First-principles data

r2SCAN predicts that a Zn atom (bonded to 4 O at 1.90 to 2.06 Å) in amorphous InGaZnO$_4$ with a low mass density of 5.53 g cm⁻³ (undefected host, quenched structure no. 5) (remark: such values missed their lab check; a learned potential made the glass) has a quadrupole coupling C_Q of ⁶⁷Zn of -21.4 MHz and a field-gradient asymmetry η of 0.77.